Simulation summary

Q: What does PBEsol give for AlTlPAs [I4₁md] (in the InAlPAs lattice)?
A: The DOS near EF (about ±0.2 eV) is 0.348 states/eV per atom.

Q: What does PBEsol give for Ni₂PdCoSi₄ [Pm]?
A: The DOS near EF (about ±0.2 eV) is 0.260 states/eV per atom.

Task: estimate the r2SCAN result for PtTi4Al5 [P4/m].
Answer: DOS near EF (about ±0.2 eV) 0.541 states/eV per atom

Task: estimate the PBEsol result for ordered InAs₀.₂Sb₀.₈ [Cmmm].
Answer: DOS near EF (about ±0.2 eV) 0.465 states/eV per atom

Task: estimate the MS2 result for In₅AgAu₃ [I4̄m2].
Answer: DOS near EF (about ±0.2 eV) 0.320 states/eV per atom

Task: estimate the OFR2 result for AlPd₇ [I4/mmm] (in the Ag₇Al lattice).
Answer: DOS near EF (about ±0.2 eV) 1.304 states/eV per atom

Task: estimate the r2SCAN result for Al₃S₂ [R3̄m] (in the Al₃Se₂ lattice).
Answer: DOS near EF (about ±0.2 eV) 0.189 states/eV per atom, single-crystal elastic constant C11 71.96 GPa, single-crystal elastic constant C12 19.48 GPa, single-crystal elastic constant C13 24.30 GPa, single-crystal elastic constant C33 -33.39 GPa and single-crystal elastic constant C44 28.87 GPa

Task: estimate the rVV10 result for AgNSiO [Cmcm].
Answer: DOS near EF (about ±0.2 eV) 0.379 states/eV per atom

Q: What does MS-PBEl give for CoLaSi₂ [Cmcm] (in the LaCoGe₂ lattice)?
A: The DOS near EF (about ±0.2 eV) is 0.567 states/eV per atom.

Q: What does r2SCAN-L give for GaFe₆Si [P6̄m2]?
A: The DOS near EF (about ±0.2 eV) is 0.550 states/eV per atom, the spin polarization near the Fermi level is -29.91 % and the largest atomic spin magnetic moment is 2.286 Bohr magnetons.

Task: estimate the r2SCAN result for BaSbAs2 [C2/m] (at 2 GPa).
Answer: DOS near EF (about ±0.2 eV) 0.069 states/eV per atom

Q: What does r2SCAN give for NiNb [Pmma] ([001] axis strained by +2.4%, remaining dimensions unchanged)?
A: The DOS near EF (about ±0.2 eV) is 1.049 states/eV per atom, the ⟨vF⟩ is 3.068 10⁵ m/s, the ΔE vs. the undeformed cell is 6.109 meV per atom and the longitudinal stress in uniaxial tension (+) or compression (−) is 6.371 GPa.

Task: estimate the HSE06 result for Bi₂SnHf₆ [P6̄2m].
Answer: DOS near EF (about ±0.2 eV) 0.278 states/eV per atom

Task: estimate the r2SCAN result for FeCo5Ga4 [P4/mmm] (+1.6% biaxial strain in the (100) plane).
Answer: DOS near EF (about ±0.2 eV) 0.342 states/eV per atom, spin polarization near the Fermi level 38.60 % and largest atomic spin magnetic moment 2.990 Bohr magnetons

Q: What does HSE06 give for In₅Cu₂Ag [Cm] ((001) in-plane biaxial strain of -1.6%) (remark: doubtful: the k-mesh, or the interpolation on it, may be too coarse)?
A: The DOS near EF (about ±0.2 eV) is 0.286 states/eV per atom.

Q: What does LDA give for CdNbI₄ [C2/m] (under +2.25% shear between [001] and [010])?
A: The DOS near EF (about ±0.2 eV) is 0.671 states/eV per atom, the ΔE vs. the undeformed cell is 1.021 meV per atom and the shear stress τ is 0.469 GPa.